Crystal & Case & Method & Remark & Shortest bond length Ni-Al [Å] & Longest bond length Ni-Al [Å] & Shortest bond length Ni-Ni [Å] & Longest bond length Ni-Ni [Å] & Bond length Ni-C (to the adsorbate) [Å] \\
\hline
clean NiAl(110) surface & surface Ni atom (bonded to 6 Al and 4 Ni, and to C of the adsorbate; 0.1 Å below the adsorbate-free surface's top heavy atom) beside reacted acetic acid (split into C2H3O (on Al and Ni) and OH (on Al and Ni)), adsorbate coverage of 1.08 per nm² & r2SCAN+rVV10 & other products may be lower & 2.42 & 2.65 & 2.77 & 2.97 & 1.85 \\